Simulation summary

Q: What does DFT-HSE06 give for monoclinic Mn$_{3}$FeCl$_{8}$ (C2/m)?
A: The theoretical smallest valence-to-conduction band separation at the same k-point is 3.67 eV.

Task: estimate the DFT-r2SCAN result for PdSi (P4/nmm).
Answer: real part of the dielectric function at 633 nm 5.3 and imaginary part of the relative permittivity at 633 nm 16

Q: What does r2SCAN+rVV10 give for monoclinic C$_{14}$H$_{12}$BF$_{2}$NO$_{2}$ (Cc)?
A: The magnitude of the N quadrupole coupling constant is 1.60 MHz and the highest NQR transition frequency for N is 1.46 MHz.

Task: estimate the DFT-r2SCAN result for monoclinic VPd$_{2}$Pt (P2$_{1}$/m).
Answer: avg. Bader charge (V) 1.36 e, avg. Bader charge (Pd) -0.26 e and avg. Bader charge (Pt) -0.83 e

Q: What does DFT-r2SCAN give for the 119Sn Mössbauer resonance in orthorhombic Ti$_{12}$In$_{3}$Sn (Pmmm)?
A: The Sn Mössbauer shift δ (w.r.t. CaSnO$_{3}$ or SnO$_{2}$) is 1.50 mm/s, the nuclear quadrupole splitting of Sn is 0.01 mm/s, the principal EFG component V$_{zz}$ at the Sn site is -0.161 ×10²¹ V/m² and the η$_{Q}$(Sn) is 0.83.

Task: estimate the DFT-HSE06 result for monoclinic Zn$_{2}$MnV$_{3}$O$_{8}$ (C2/m).
Answer: theoretical smallest valence-to-conduction band separation at the same k-point 2.00 eV

Q: What does DFT-r2SCAN give for rhombohedral Pd$_{2}$PtBi$_{4}$ (R$\bar{3}$m)?
A: The absorption cross section per unit volume of a small sphere in water from 400 to 700 nm is 18 μm²/μm³ and the absorption cross section per unit volume of a small sphere in water from 700 to 1350 nm is 3.7 μm²/μm³.

Q: What does DFT-r2SCAN give for Ni2IrPd (P4/mmm)?
A: The mean Ni spin magnetic moment including the spin polarization it induces is 1.2 μB.

Task: estimate the DFT-r2SCAN result for cubic Ca$_{4}$Pt$_{7}$Ge$_{6}$ (Im$\bar{3}$m).
Answer: distance between the nearest platinum and germanium atoms 2.60 Å and distance between the nearest calcium and platinum atoms 3.00 Å

Task: estimate the DFT-r2SCAN result for LaNiPtAl (R3m).
Answer: avg. Bader charge (La) 1.54 e, avg. Bader charge (Ni) -0.96 e, avg. Bader charge (Pt) -2.25 e and avg. Bader charge (Al) 1.67 e

Q: What does DFT-r2SCAN give for Bi4Mg(P2O7)4 (P1)?
A: The formation energy per atom is -2.11 eV per atom.

Task: estimate the r2SCAN+rVV10 result for monoclinic CuPO$_{4}$ (Cc).
Answer: mean atoms-in-molecules (AIM) basin volume for Cu 8.9 Å³, mean atoms-in-molecules (AIM) basin volume for P 2.8 Å³ and mean atoms-in-molecules (AIM) basin volume for O 14.2 Å³

Q: What does DFT-r2SCAN give for tetragonal YSc$_{2}$MgN (P4/mmm)?
A: The ε$_{2}$ at 3 eV excluding the intraband (Drude) term is 10 and the ε$_{2}$ at 5 eV excluding the intraband (Drude) term is 6.8.

Q: What does r2SCAN shifted to the HSE06 gap give for rhombohedral K$_{4}$In$_{3}$RuO$_{8}$ (R$\bar{3}$m)?
A: The theoretical energy difference ΔE (absorption onset minus band gap) is 0.14 eV, the optical absorption edge at 10 μm⁻¹ (direct transitions only) is 4.59 eV, the α at 589 nm (direct transitions only) is 0.00 per μm and the ideal solar conversion efficiency of a 0.5 micron thick PV cell without phonon-assisted absorption is 7.4 %.

Task: estimate the DFT-r2SCAN result for orthorhombic CaMgNi$_{2}$In$_{4}$ (Amm2).
Answer: elastic stiffness constant C$_{11}$ 109 GPa, elastic stiffness constant C$_{12}$ 63.6 GPa, elastic stiffness constant C$_{13}$ 54.1 GPa, elastic stiffness constant C$_{22}$ 109 GPa, elastic stiffness constant C$_{23}$ 44.7 GPa and elastic stiffness constant C$_{33}$ 104 GPa

Task: estimate the DFT-r2SCAN result for orthorhombic Cs$_{3}$ClF$_{6}$ (Immm).
Answer: mean atoms-in-molecules (AIM) basin volume for Cs 35.7 Å³, mean atoms-in-molecules (AIM) basin volume for Cl 16.6 Å³ and mean atoms-in-molecules (AIM) basin volume for F 16.7 Å³